Simulation summary

ωB97M-V/SMD//B3LYP-D4 with no outer waters and a literature proton hydration energy predicts that the aqueous equilibrium [Mg(C6H6O7)(H2O)3] ⇌ [Mg(C6H5O7)(H2O)3]⁻ + H⁺ (ligand, in any protonation state: citrate) (remark: this method missed its lab check; the method's mean absolute error on like measurements is 4.1 log units) has a pKa (25 °C) of 3.3 and a ΔG°_rxn(25 °C) of 19.1 kJ/mol.
DLPNO-CCSD(T)/CBS//B3LYP-D4 plus ωB97M-V/SMD solvation with no outer waters and a literature proton hydration energy predicts that the deprotonation of [Cd(SO4)(H2O)5] in water to give [Cd(SO4)(OH)(H2O)3]⁻, H2O and H⁺ (ligand, in any protonation state: sulfate) (remark: the same calculation in ωB97M-V/SMD missed its lab check; the method's mean absolute error on like measurements is 4.4 log units) has a pKa (25 °C) of 11.5.
PBE0-D3(BJ)/SMD//B3LYP-D4 with no outer waters and a literature proton hydration energy gives the dissociation of [Ag(C2H7NO)(H2O)]⁺ into [Ag(C2H7NO)(OH)] and H⁺ in aqueous solution (ligand, in any protonation state: ethanolamine) (remark: the same calculation in ωB97M-V/SMD missed its lab check; the method's mean absolute error on like measurements is 4.1 log units) a pKa (25 °C) of 11.8.
PBE0-D3(BJ)/SMD//B3LYP-D4 with no outer waters and a literature proton hydration energy predicts that the dissociation of [Mg(H3SiO4)(H2O)5]⁺ into [Mg(H3SiO4)(OH)(H2O)4] and H⁺ in aqueous solution (ligand, in any protonation state: silicate) (remark: the same calculation in ωB97M-V/SMD missed its lab check; the method's mean absolute error on like measurements is 4.1 log units) has a pKa (25 °C) of 13.7.
ωB97M-V/C-PCM//B3LYP-D4 with no outer waters and a literature proton hydration energy gives the aqueous equilibrium [Ag(C2HO4)(H2O)2] ⇌ [Ag(C2O4)(H2O)2]⁻ + H⁺ (ligand, in any protonation state: oxalate) (remark: the same calculation in ωB97M-V/SMD missed its lab check) a pKa (25 °C) of 6.0.
PBE0-D3(BJ)/SMD//B3LYP-D4 with 12 explicit outer waters gives the deprotonation of [MoO2(C2H3O2)(C2H4O2)(OH)(H2O)] in water to give [MoO3(C2H3O2)(C2H4O2)]⁻, H2O and H⁺ (ligand, in any protonation state: acetate) (remark: the same calculation in ωB97M-V/SMD missed its lab check; the method's mean absolute error on like measurements is 2.2 log units) a pKa (25 °C) of -0.4.
ωB97M-V/SMD//B3LYP-D4 with 12 explicit outer waters plus a DLPNO-CCSD(T) correction found without them predicts that the deprotonation of [As(H3SiO4)(OH)2] to [As(H2SiO4)(OH)2]⁻ and H⁺ in aqueous solution (ligand, in any protonation state: silicate) (remark: the same calculation in ωB97M-V/SMD missed its lab check; the method's mean absolute error on like measurements is 1.9 log units) has a pKa (25 °C) of 9.8.
r2SCAN-D4/SMD//B3LYP-D4 with 12 explicit outer waters predicts that the deprotonation of [WO2(C2H3O2)(OH)(H2O)2] to [WO2(C2H3O2)(OH)2(H2O)]⁻ and H⁺ in aqueous solution (ligand, in any protonation state: acetate) (remark: the same calculation in ωB97M-V/SMD missed its lab check; the method's mean absolute error on like measurements is 2.6 log units) has a pKa (25 °C) of 2.8.
ωB97M-V/SMD//B3LYP-D4 with no outer waters and a literature proton hydration energy gives the dissociation of [Ce(C2H6O7P2)(H2O)6]⁺ into [Ce(C2H5O7P2)(H2O)6] and H⁺ in aqueous solution (ligand, in any protonation state: 1-hydroxyethane-1,1-diphosphonate) (remark: this method missed its lab check; the method's mean absolute error on like measurements is 4.1 log units) a pKa (25 °C) of 2.4 and a ΔG°_rxn(25 °C) of 14.0 kJ/mol.
PBE0-D3(BJ)/SMD//B3LYP-D4 with no outer waters and a literature proton hydration energy gives the aqueous equilibrium [Bi(C6H5N3)(H2O)8]³⁺ ⇌ [Bi(C6H5N3)(OH)(H2O)6]²⁺ + H2O + H⁺ (ligand, in any protonation state: benzotriazole) (remark: the same calculation in ωB97M-V/SMD missed its lab check; the method's mean absolute error on like measurements is 4.1 log units) a pKa (25 °C) of 1.3.
DLPNO-CCSD(T)/CBS//B3LYP-D4 plus ωB97M-V/SMD solvation with no outer waters and a literature proton hydration energy predicts that the deprotonation of [Zr(C2H3O2)2(OH)2(H2O)] to [Zr(C2H3O2)2(OH)3]⁻ and H⁺ in aqueous solution (ligand, in any protonation state: acetate) (remark: the same calculation in ωB97M-V/SMD missed its lab check; the method's mean absolute error on like measurements is 4.4 log units) has a pKa (25 °C) of 6.7.
r2SCAN-D4/SMD//B3LYP-D4 with no outer waters and a literature proton hydration energy predicts that the aqueous deprotonation with ligand loss [Y(C2O4)(H2O)7]⁺ → [Y(C2O4)(OH)(H2O)5] + H2O + H⁺ (ligand, in any protonation state: oxalate) (remark: the same calculation in ωB97M-V/SMD missed its lab check; the method's mean absolute error on like measurements is 4.0 log units) has a pKa (25 °C) of 7.1.